monoclinic hafnium dioxide [P21/c, #14], Zr-C pair (Zr_Hf–C_O), charge +3, spin 1/2, on the O site with 3 Hf at a mean 2.08 Å, about C1 symmetry, nucleus: O with 4 Hf at 2.12 to 2.28 Å, 2.52 Å from the atom with the most spin; PBEsol on HSE06 geometries; isotropic part of the ¹⁷O hyperfine tensor: -11.6 MHz; ¹⁷O dipolar hyperfine coupling T (A∥ = a_iso + 2T): -3.46 MHz; ¹⁷O quadrupolar coupling constant C_Q: -1.00 MHz; Voronoi spin population of the atom: 0.027 electrons
monoclinic gallia, Au incorporated on the Ga sublattice, charge -1, spin 1/2, on the Ga site with 6 O at a mean 2.00 Å, about C1 symmetry, nucleus: O with 2 Ga at 1.81 to 1.91 Å and 1 Au at 2.15 Å, 2.15 Å from the atom with the most spin; HSE06 hybrid DFT; isotropic part of the ¹⁷O hyperfine tensor: -66.5 MHz; ¹⁷O dipolar hyperfine coupling T (A∥ = a_iso + 2T): -21.4 MHz; ¹⁷O quadrupolar coupling constant C_Q: 5.38 MHz; η_EFG: 0.35; Voronoi spin population of the atom: 0.125 electrons; PAW-sphere s spin population of the atom: 0.008 electrons
monoclinic zirconium oxide, Ta-Sr pair (Ta_Zr–Sr_Zr), charge -2, spin 1/2, about C1 symmetry, nucleus: O with 3 Zr at 2.07 to 2.36 Å and 1 Ta at 2.27 Å, 2.27 Å from the atom with the most spin; HSE06 hybrid DFT; isotropic part of the ¹⁷O hyperfine tensor: -0.21 MHz; ¹⁷O dipolar hyperfine coupling T (A∥ = a_iso + 2T): -3.39 MHz; Voronoi spin population of the atom: 0.036 electrons; PAW-sphere p spin population of the atom: 0.005 electrons
HfZrO4 [Pc], Al on Hf's site next to W on Hf's site, polar orthorhombic phase, Hf and Zr in alternate (001) planes, charge 0, spin 1/2, about C1 symmetry, nucleus: O with 1 Al at 2.07 Å, 2 Zr at 2.16 to 2.35 Å and 1 W at 2.23 Å, 2.23 Å from the atom with the most spin; DD-PBE0 on HSE06 geometries; isotropic part of the ¹⁷O hyperfine tensor: -1.59 MHz; ¹⁷O dipolar hyperfine coupling T (A∥ = a_iso + 2T): -4.19 MHz; ¹⁷O quadrupolar coupling constant C_Q: -1.37 MHz; Voronoi spin population of the atom: 0.030 electrons
alpha-Al2O3 [R-3c], Mg on Al's site next to Zn on Al's site, charge 0, spin 1, about C1 symmetry, nucleus: O with 2 Al at 1.84 to 1.93 Å, 1 Mg at 1.99 Å and 1 Zn at 2.24 Å, with the most spin; r²SCAN on HSE06 geometries (remark: in a test radical the isotropic part was over 25% off the all-electron value); isotropic part of the ¹⁷O hyperfine tensor: -33.2 MHz; ¹⁷O dipolar hyperfine coupling T (A∥ = a_iso + 2T): -43.4 MHz
cubic Y2O3 [Ia-3], Ca on Y's site next to Ca on Y's site, charge -1, spin 1/2, on the Y site with 6 O at a mean 2.28 Å and the Y site with 6 O at a mean 2.28 Å, about C1 symmetry, nucleus: O with 2 Y at 2.29 to 2.32 Å and 2 Ca at 2.49 to 2.63 Å, with the most spin; HSE06 hybrid DFT (remark: this charge is never the stable one); isotropic part of the ¹⁷O hyperfine tensor: -37.9 MHz; ¹⁷O dipolar hyperfine coupling T (A∥ = a_iso + 2T): -122 MHz; ¹⁷O quadrupolar coupling constant C_Q: -15.5 MHz; η_EFG: 0.04; Voronoi spin population of the atom: 0.844 electrons; PAW-sphere s spin population of the atom: 0.011 electrons